Computed values

Within r2SCAN ΔSCF on r2SCAN+rVV10 geometries, a Si atom (bonded to 2 Cl, and to O and Ir of the surface) of intact adsorbed SiCl2 on Ir(111) slab with a p(2×2) array of O adatoms in threefold fcc positions (¼ monolayer) (adsorbate coverage of 0.98 per nm²) (remark: its lab check passed, but had no case like this; a bond of the surface opens) is found to have a Si 2p3/2 core-level binding energy relative to E<sub>F</sub> (calibrated against one experimental peak) of 100.68 eV.
Within r2SCAN on HSE06 geometries, a B<sub>Ga</sub>-Fe<sub>Ga</sub> pair in α-GaN (charge -1, spin 2, about C1 symmetry, nucleus: B with 4 N at 1.59 to 1.70 Å, part of the defect, 3.13 Å from the atom with the most spin) (remark: in a test radical the isotropic part was over 25% off the all-electron value) is found to have an isotropic component of the boron-11 hyperfine interaction of 0.20 MHz and a ¹¹B anisotropic hyperfine constant b (A∥ = a + 2b) of 0.76 MHz.
C on O's site next to Zr on Hf's site in HfO2 (Pca21) (charge -1, spin 1/2, on the O site with 4 Hf at a mean 2.18 Å, about C1 symmetry, nucleus: Zr with 6 O at 2.05 to 2.29 Å and 1 C at 2.19 Å, part of the defect, 2.19 Å from the atom with the most spin) was studied in DFT-HSE06 (remark: this charge is never the stable one; the isotropic part is numerically unsure by about 3 MHz; the electron may be partly the host's own; the isotropic part lacks core polarization), where its isotropic ⁹¹Zr HFCC equals -41.7 MHz.
An interstitial carbon atom paired with a substitutional sulfur atom on the molybdenum site in Mo (Im-3m) (108-site cell, 3.69 Å separation, no common host neighbours, C with 6 Mo neighbours) was studied in PBEsol on rescaled r2SCAN geometries (remark: not checked against measurements; the interaction reaches far, so further shells and periodic images may matter), where its E<sub>b</sub> (positive if bound) equals 0.213 eV.
A Si atom (bonded to 3 C and N) of intact adsorbed SiMe3(NMe2) on unpassivated Si(111) surface in the 2×2 adatom–rest-atom structure (adsorbate coverage of 0.65 per nm²) was studied in r2SCAN+rVV10 (remark: the real surface's full reconstruction is left out), where its min. Si-C bond distance equals 1.85 Å, its longest Si-C bond distance equals 1.87 Å, its bonded Si–N distance equals 1.86 Å and its Δz above the uppermost heavy atom of the adsorbate-free surface equals 2.9 Å.
W substituting for Si at the coherent interface of C54 TiSi2(001) with O-terminated α-quartz SiO2(0001) (one solute atom per 0.59 nm², matched at 1:1 surface cells, rotated by 0.1°, SiO2 strained by -2.9% and -3.4%, with a the shortest axis and c the longest) was studied in DFT-r2SCAN (remark: not checked against measurements; an idealized interface, with no sites tried inside the SiO2; may not be fully relaxed), where its energy change on moving the solute from a substitutional site in bulk TiSi<sub>2</sub> to the most stable segregation site equals -1.34 eV.
formation of cyclo[C(CH<sub>2</sub>CH<sub>3</sub>)CH<sub>2</sub>CH<sub>2</sub>CH<sub>2</sub>CH]* and H* from cyclo[C(CH<sub>2</sub>CH<sub>3</sub>)CH<sub>2</sub>CH<sub>2</sub>CH<sub>2</sub>CH<sub>2</sub>]* on the CoSi<sub>2</sub>(110) facet with Co/Si termination was studied in harmonic transition-state theory on RPBE//rev-vdW-DF2, where its log10(k<sub>f</sub>/s⁻¹) at 200 °C equals 8.6, its log10(k<sub>f</sub>/s⁻¹) at 300 °C equals 9.4, its log10(k<sub>f</sub>/s⁻¹) at 400 °C equals 10.0 and its log10 of the reverse rate constant in s⁻¹ at 300 °C, per site at unit coverages equals 8.5.
Within r2SCAN+rVV10, I-covered (11.5 per nm²) rearranged C54-TiSi<sub>2</sub>(001), starting from the bare surface (1.57 nm^2 surface supercell) (remark: a rebuilt layer, which a real surface needn't reach) is found to have a mean Bader charge before modification of surface Si bonded to 1 I of the added atoms of -0.65 e, a final-state mean Bader charge of surface silicon bonded to 1 added I of -0.09 e, a mean length of the intact back bonds to Si, Ti before the modification (surface Si bonded to 1 I of the added atoms) of 2.591 Å and a mean length of the intact back bonds to Si, Ti after the modification (surface Si bonded to 1 I of the added atoms) of 2.605 Å.